DFT results

| Crystal | Theory | Remark | Result |
|---|---|---|---|
| Co on Mo's site beside a vacancy of S in free-standing monolayer 2H-MoS2 | rev-vdW-DF2 | such values missed their lab check | (-/2-) charge transition level above the VBM 2.19 eV; (-/2-) charge transition level below the CBM -0.46 eV; (-1/-2) charge transition level relative to the vacuum level -3.98 eV |
| interstitial selenium atom inside an isolated WSe₂ monolayer (2H polytype) with both in-plane lattice constants expanded by 4% | dielectric-dependent range-separated hybrid r2SCAN | such values missed their lab check | (2+/+) charge transition level above the VBM -0.03 eV; (2+/+) charge transition level below the CBM 1.98 eV; (+2/+1) charge transition level relative to the vacuum level -5.87 eV |